{"compound": "F at the asymmetric grain boundary (Σ75, 52.2°, (3 -4 0)/(2 -11 10)) in face-centered cubic Rh", "system": "lowest-lying configuration found, 3.69 solute atoms nm⁻²", "method": "r2SCAN meta-GGA", "remark": "the solute changed the boundary's structure", "minimum F-Rh distance [Å]": 2.02, "average atoms-in-molecules (AIM) charge of the F solutes [e]": -0.65, "avg. Voronoi volume (F solutes) [Å³]": 14.1}